Relaxed structures from a DFT study of Sc(MeCp) adsorbed on Sc/Si-terminated ScSi(010) (axes c < a < b)

They can include metastable forms and reference structures, such as a clean host or a free molecule. Learned potentials proposed many of the starting structures, and made any amorphous part.

A slab (C6H7Sc33Si32), relaxed in rev-vdW-DF2 with the first 32 atoms held:
78
Lattice="10.8048 0 0 -0.896 10.7675 0 0 0 27.5" pbc="T T F"
Sc 0.619 0.673 6
Sc 6.022 0.673 6
Sc 3.096 3.365 6
Sc 8.499 3.365 6
Sc 0.171 6.057 6
Sc 5.574 6.057 6
Sc 2.648 8.749 6
Sc 8.051 8.749 6
Si 3.321 0.673 6.562
Si 8.723 0.673 6.562
Si 0.395 3.365 6.562
Si 5.798 3.365 6.562
Si 2.873 6.057 6.562
Si 8.275 6.057 6.562
Si -0.053 8.749 6.562
Si 5.35 8.749 6.562
Si 4.559 2.019 8.182
Si 9.961 2.019 8.182
Si 1.634 4.711 8.182
Si 7.036 4.711 8.182
Si 4.111 7.403 8.182
Si 9.514 7.403 8.182
Si 1.186 10.095 8.182
Si 6.588 10.095 8.182
Sc 1.858 2.019 8.744
Sc 7.26 2.019 8.744
Sc 4.335 4.711 8.744
Sc 9.738 4.711 8.744
Sc 1.41 7.403 8.744
Sc 6.812 7.403 8.744
Sc 3.887 10.095 8.744
Sc 9.289 10.095 8.744
Sc 4.559 2.024 10.943
Sc 9.967 2.015 10.932
Sc 1.644 4.716 10.936
Sc 7.04 4.709 10.943
Sc 4.105 7.407 10.929
Sc 9.508 7.403 10.944
Sc 1.185 10.094 10.933
Sc 6.583 10.084 10.934
Si 1.861 2.025 11.503
Si 7.262 2.005 11.494
Si 4.334 4.714 11.504
Si 9.752 4.711 11.492
Si 1.403 7.399 11.494
Si 6.808 7.405 11.504
Si 3.89 10.102 11.493
Si 9.283 10.092 11.502
Si 0.636 0.657 13.118
Si 8.511 3.358 13.081
Si 6.023 0.668 13.166
Si 3.092 3.367 13.168
Si 0.175 6.055 13.166
Si 5.564 6.064 13.15
Si 2.647 8.749 13.154
Si 8.047 8.757 13.168
Sc 3.325 0.672 13.577
Sc 8.733 0.709 13.649
Sc 5.825 3.38 13.626
Sc 8.26 6.034 13.626
Sc 2.871 6.061 13.58
Sc -0.053 8.744 13.578
Sc 5.345 8.748 13.577
Sc 0.364 3.352 13.651
H 9.774 0.379 15.632
H 0.767 2.319 15.628
Sc 8.432 3.437 15.681
C 9.584 1.364 16.106
C 10.575 2.433 16.1
H 6.927 0.467 16.804
C 10.304 3.257 17.238
C 8.742 1.551 17.251
H 0.055 4.149 17.52
C 7.609 0.656 17.65
C 9.187 2.715 17.925
H 7.091 10.444 17.99
H 7.021 1.092 18.469
H 8.713 3.146 18.806

A slab (C6H7Sc33Si32), relaxed in rev-vdW-DF2 with the first 32 atoms held:
78
Lattice="10.8048 0 0 -0.896 10.7675 0 0 0 27.5" pbc="T T F"
Sc 0.619 0.673 6
Sc 6.022 0.673 6
Sc 3.096 3.365 6
Sc 8.499 3.365 6
Sc 0.171 6.057 6
Sc 5.574 6.057 6
Sc 2.648 8.749 6
Sc 8.051 8.749 6
Si 3.321 0.673 6.562
Si 8.723 0.673 6.562
Si 0.395 3.365 6.562
Si 5.798 3.365 6.562
Si 2.873 6.057 6.562
Si 8.275 6.057 6.562
Si -0.053 8.749 6.562
Si 5.35 8.749 6.562
Si 4.559 2.019 8.182
Si 9.961 2.019 8.182
Si 1.634 4.711 8.182
Si 7.036 4.711 8.182
Si 4.111 7.403 8.182
Si 9.514 7.403 8.182
Si 1.186 10.095 8.182
Si 6.588 10.095 8.182
Sc 1.858 2.019 8.744
Sc 7.26 2.019 8.744
Sc 4.335 4.711 8.744
Sc 9.738 4.711 8.744
Sc 1.41 7.403 8.744
Sc 6.812 7.403 8.744
Sc 3.887 10.095 8.744
Sc 9.289 10.095 8.744
Sc 4.565 2.015 10.932
Sc 9.962 2.024 10.943
Sc 1.637 4.709 10.943
Sc 7.047 4.716 10.936
Sc 4.106 7.403 10.944
Sc 9.507 7.407 10.929
Sc 1.18 10.084 10.934
Sc 6.588 10.094 10.933
Si 1.859 2.005 11.494
Si 7.263 2.025 11.503
Si 4.35 4.711 11.492
Si 9.736 4.714 11.504
Si 1.406 7.405 11.504
Si 6.805 7.399 11.494
Si 3.88 10.092 11.502
Si 9.292 10.102 11.493
Si 6.038 0.657 13.118
Si 3.109 3.358 13.081
Si 0.621 0.667 13.165
Si 8.494 3.367 13.168
Si 0.162 6.064 13.15
Si 5.577 6.055 13.166
Si 8.05 8.749 13.154
Si 2.645 8.757 13.168
Sc 3.33 0.708 13.649
Sc 8.727 0.672 13.577
Sc 0.422 3.38 13.626
Sc 2.858 6.034 13.626
Sc 8.273 6.061 13.58
Sc -0.058 8.748 13.577
Sc 5.349 8.744 13.578
Sc 5.767 3.352 13.651
H 4.37 0.378 15.633
H 6.169 2.317 15.627
Sc 3.03 3.436 15.681
C 4.181 1.364 16.106
C 5.172 2.432 16.099
H 1.524 0.469 16.806
C 4.903 3.256 17.238
C 3.339 1.551 17.252
H 5.459 4.148 17.518
C 2.206 0.657 17.651
C 3.786 2.715 17.924
H 1.688 10.445 17.99
H 1.619 1.094 18.471
H 3.312 3.147 18.806

A slab (C6H7Sc33Si32), relaxed in rev-vdW-DF2 with the first 32 atoms held:
78
Lattice="10.8048 0 0 -0.896 10.7675 0 0 0 27.5" pbc="T T F"
Sc 0.619 0.673 6
Sc 6.022 0.673 6
Sc 3.096 3.365 6
Sc 8.499 3.365 6
Sc 0.171 6.057 6
Sc 5.574 6.057 6
Sc 2.648 8.749 6
Sc 8.051 8.749 6
Si 3.321 0.673 6.562
Si 8.723 0.673 6.562
Si 0.395 3.365 6.562
Si 5.798 3.365 6.562
Si 2.873 6.057 6.562
Si 8.275 6.057 6.562
Si -0.053 8.749 6.562
Si 5.35 8.749 6.562
Si 4.559 2.019 8.182
Si 9.961 2.019 8.182
Si 1.634 4.711 8.182
Si 7.036 4.711 8.182
Si 4.111 7.403 8.182
Si 9.514 7.403 8.182
Si 1.186 10.095 8.182
Si 6.588 10.095 8.182
Sc 1.858 2.019 8.744
Sc 7.26 2.019 8.744
Sc 4.335 4.711 8.744
Sc 9.738 4.711 8.744
Sc 1.41 7.403 8.744
Sc 6.812 7.403 8.744
Sc 3.887 10.095 8.744
Sc 9.289 10.095 8.744
Sc 4.553 2.024 10.93
Sc 9.956 2.02 10.943
Sc 1.634 4.711 10.933
Sc 7.032 4.7 10.935
Sc 4.109 7.408 10.943
Sc 9.518 7.399 10.932
Sc 1.196 10.1 10.935
Sc 6.591 10.092 10.943
Si 1.851 2.015 11.493
Si 7.256 2.021 11.504
Si 4.338 4.718 11.493
Si 9.731 4.709 11.503
Si 1.411 7.409 11.503
Si 6.812 7.389 11.491
Si 3.885 10.098 11.504
Si 9.304 10.096 11.49
Si 0.188 6.042 13.12
Si 8.061 8.74 13.076
Si 0.623 0.672 13.165
Si 6.013 0.681 13.151
Si 3.095 3.366 13.153
Si 8.495 3.372 13.167
Si 5.575 6.053 13.165
Si 2.641 8.751 13.167
Sc 8.71 0.649 13.626
Sc 3.319 0.678 13.58
Sc 0.396 3.36 13.578
Sc 5.793 3.366 13.58
Sc 2.877 6.057 13.578
Sc 5.372 8.763 13.627
Sc 8.284 6.092 13.651
Sc -0.087 8.736 13.651
H 9.33 5.773 15.642
H 0.318 7.72 15.643
Sc 7.973 8.821 15.673
C 9.14 6.758 16.112
C 10.125 7.827 16.113
C 8.287 6.974 17.242
C 9.839 8.659 17.243
H 7.435 6.352 17.517
H -0.415 9.559 17.519
C 8.717 8.136 17.934
C 8.067 8.732 19.146
H 6.984 8.536 19.164
H 8.216 9.821 19.191
H 8.492 8.304 20.068

A slab (C6H7Sc33Si32), relaxed in rev-vdW-DF2 with the first 32 atoms held:
78
Lattice="10.8048 0 0 -0.896 10.7675 0 0 0 27.5" pbc="T T F"
Sc 0.619 0.673 6
Sc 6.022 0.673 6
Sc 3.096 3.365 6
Sc 8.499 3.365 6
Sc 0.171 6.057 6
Sc 5.574 6.057 6
Sc 2.648 8.749 6
Sc 8.051 8.749 6
Si 3.321 0.673 6.562
Si 8.723 0.673 6.562
Si 0.395 3.365 6.562
Si 5.798 3.365 6.562
Si 2.873 6.057 6.562
Si 8.275 6.057 6.562
Si -0.053 8.749 6.562
Si 5.35 8.749 6.562
Si 4.559 2.019 8.182
Si 9.961 2.019 8.182
Si 1.634 4.711 8.182
Si 7.036 4.711 8.182
Si 4.111 7.403 8.182
Si 9.514 7.403 8.182
Si 1.186 10.095 8.182
Si 6.588 10.095 8.182
Sc 1.858 2.019 8.744
Sc 7.26 2.019 8.744
Sc 4.335 4.711 8.744
Sc 9.738 4.711 8.744
Sc 1.41 7.403 8.744
Sc 6.812 7.403 8.744
Sc 3.887 10.095 8.744
Sc 9.289 10.095 8.744
Sc 4.554 2.024 10.93
Sc 9.957 2.019 10.943
Sc 1.635 4.71 10.933
Sc 7.033 4.7 10.936
Sc 4.111 7.408 10.943
Sc 9.519 7.398 10.932
Sc 1.196 10.099 10.936
Sc 6.592 10.091 10.944
Si 1.851 2.015 11.494
Si 7.257 2.02 11.504
Si 4.339 4.718 11.494
Si 9.732 4.708 11.503
Si 1.413 7.409 11.503
Si 6.814 7.388 11.491
Si 3.886 10.098 11.504
Si 9.304 10.095 11.491
Si 0.19 6.04 13.118
Si 8.062 8.739 13.077
Si 0.624 0.67 13.165
Si 6.013 0.681 13.151
Si 3.096 3.365 13.153
Si 8.496 3.371 13.167
Si 5.577 6.053 13.165
Si 2.642 8.751 13.167
Sc 8.71 0.647 13.626
Sc 3.319 0.677 13.58
Sc 0.396 3.359 13.578
Sc 5.794 3.366 13.58
Sc 2.878 6.056 13.578
Sc 5.374 8.763 13.627
Sc 8.286 6.091 13.652
Sc -0.085 8.735 13.652
H 9.338 5.766 15.634
H 0.325 7.712 15.634
Sc 7.981 8.815 15.677
C 9.146 6.752 16.103
C 10.131 7.821 16.104
C 8.298 6.963 17.239
C 9.852 8.647 17.242
H 7.448 6.339 17.516
H -0.4 9.544 17.522
C 8.733 8.12 17.936
H 7.009 8.532 19.173
C 8.095 8.708 19.158
H 8.266 9.793 19.219
H 8.512 8.257 20.072

A slab (C6H7Sc33Si32, net moment 0.2 μB), relaxed in rev-vdW-DF2 with the first 32 atoms held:
78
Lattice="10.8048 0 0 -0.896 10.7675 0 0 0 27.5" pbc="T T F"
Sc 0.619 0.673 6
Sc 6.022 0.673 6
Sc 3.096 3.365 6
Sc 8.499 3.365 6
Sc 0.171 6.057 6
Sc 5.574 6.057 6
Sc 2.648 8.749 6
Sc 8.051 8.749 6
Si 3.321 0.673 6.562
Si 8.723 0.673 6.562
Si 0.395 3.365 6.562
Si 5.798 3.365 6.562
Si 2.873 6.057 6.562
Si 8.275 6.057 6.562
Si -0.053 8.749 6.562
Si 5.35 8.749 6.562
Si 4.559 2.019 8.182
Si 9.961 2.019 8.182
Si 1.634 4.711 8.182
Si 7.036 4.711 8.182
Si 4.111 7.403 8.182
Si 9.514 7.403 8.182
Si 1.186 10.095 8.182
Si 6.588 10.095 8.182
Sc 1.858 2.019 8.744
Sc 7.26 2.019 8.744
Sc 4.335 4.711 8.744
Sc 9.738 4.711 8.744
Sc 1.41 7.403 8.744
Sc 6.812 7.403 8.744
Sc 3.887 10.095 8.744
Sc 9.289 10.095 8.744
Sc 4.557 2.019 10.935
Sc 9.953 2.014 10.935
Sc 1.632 4.711 10.936
Sc 7.042 4.707 10.941
Sc 4.105 7.41 10.937
Sc 9.515 7.397 10.947
Sc 1.18 10.088 10.934
Sc 6.581 10.099 10.947
Si 1.855 2.018 11.479
Si 7.249 2.02 11.517
Si 4.336 4.714 11.486
Si 9.742 4.707 11.511
Si 1.407 7.394 11.516
Si 6.817 7.411 11.477
Si 3.879 10.102 11.509
Si 9.281 10.088 11.495
Si 0.614 0.67 13.15
Si 3.084 3.352 13.108
Si 5.58 6.066 13.087
Si 6.01 0.691 13.177
Si 8.496 3.357 13.155
Si 0.186 6.051 13.179
Si 2.639 8.747 13.153
Si 8.046 8.745 13.163
Sc 3.307 0.676 13.573
Sc 8.723 0.66 13.587
Sc 0.398 3.355 13.575
Sc 8.249 6.043 13.623
Sc 5.336 8.726 13.618
Sc -0.068 8.752 13.584
Sc 5.787 3.43 13.659
Sc 2.938 6.054 13.653
H 2.537 5.066 15.721
Sc 5.637 6.216 15.695
H 4.462 3.203 15.842
C 3.495 5.194 16.259
C 4.496 4.165 16.369
H 2.566 7.861 16.662
C 3.726 6.152 17.292
C 5.35 4.513 17.446
C 2.872 7.347 17.588
H 6.22 3.948 17.774
C 4.881 5.735 18.003
H 1.956 7.046 18.125
H 3.404 8.074 18.217
H 5.334 6.274 18.836
